FeZrSi (space group P4/nmm) / GGA-PBEsol / mean atomic volume: 15 Å^3/atom